BaLaAuSe₃ (No. 11) by r²SCAN+rVV10 => La quadrupolar coupling constant CQ (absolute value) 14.2 MHz, frequency of the uppermost La NQR line 2.79 MHz, principal EFG component Vzz at the Au site 10.8 ×10²¹ V/m², quadrupole asymmetry parameter for gold 0.20, Au quadrupolar coupling constant CQ (absolute value) 143 MHz, frequency of the uppermost Au NQR line 72.1 MHz
Cs₂Rb₃IrO₆ (No. 12) by r2SCAN meta-GGA => Ir quadrupolar coupling constant CQ (absolute value) 317 MHz, frequency of the uppermost Ir NQR line 160 MHz
LiHgGaF₆ (No. 163) by r2SCAN meta-GGA => Hg quadrupolar coupling constant CQ (absolute value) 31.6 MHz, frequency of the uppermost Hg NQR line 15.8 MHz
NiAuAs₂ (No. 164) by r2SCAN meta-GGA => Au quadrupolar coupling constant CQ (absolute value) 224 MHz, frequency of the uppermost Au NQR line 112 MHz
Sr₃OsN₃ (No. 176) by r2SCAN meta-GGA => Os quadrupolar coupling constant CQ (absolute value) 647 MHz, frequency of the uppermost Os NQR line 324 MHz, quadrupole asymmetry parameter for nitrogen 0.08
HfTiFe₂Ir₂Al₂ (No. 115) by r2SCAN meta-GGA => Ir quadrupolar coupling constant CQ (absolute value) 14.6 MHz, frequency of the uppermost Ir NQR line 7.57 MHz
CsHg2AlSe4 (I222) by r²SCAN+rVV10 => Hg quadrupolar coupling constant CQ (absolute value) 597 MHz, frequency of the uppermost Hg NQR line 298 MHz
Sr₂AuZnSn₂ (No. 187) by r2SCAN meta-GGA => Au quadrupolar coupling constant CQ (absolute value) 352 MHz, frequency of the uppermost Au NQR line 176 MHz
NiRh₆Ir₂ (No. 2) by r2SCAN meta-GGA => Ir quadrupolar coupling constant CQ (absolute value) 54.4 MHz, frequency of the uppermost Ir NQR line 28.1 MHz
Mg2Ir2Zn3 (C2/m) by r2SCAN meta-GGA => Ir quadrupolar coupling constant CQ (absolute value) 383 MHz, frequency of the uppermost Ir NQR line 217 MHz
Hf₂AuZn₂ (No. 127) by r2SCAN meta-GGA => Au quadrupolar coupling constant CQ (absolute value) 210 MHz, frequency of the uppermost Au NQR line 105 MHz
Cu₂AuBr₈ (No. 12) by r²SCAN+U+rVV10 => Au quadrupolar coupling constant CQ (absolute value) 81.6 MHz, frequency of the uppermost Au NQR line 40.8 MHz
Au2HfAl (P63/mmc) by r2SCAN meta-GGA => Hf quadrupolar coupling constant CQ (absolute value) 915 MHz, frequency of the uppermost Hf NQR line 196 MHz
CaHfTiPt₂ (No. 119) by r2SCAN meta-GGA => Hf quadrupolar coupling constant CQ (absolute value) 1821 MHz, frequency of the uppermost Hf NQR line 390 MHz
Mg2IrZn6 (P42/mnm) by r2SCAN meta-GGA => Ir quadrupolar coupling constant CQ (absolute value) 66.5 MHz, frequency of the uppermost Ir NQR line 35.6 MHz
Sr₈AuZn₂ (No. 2) by r2SCAN meta-GGA => Zn quadrupolar coupling constant CQ (absolute value) 4.19 MHz, frequency of the uppermost Zn NQR line 1.14 MHz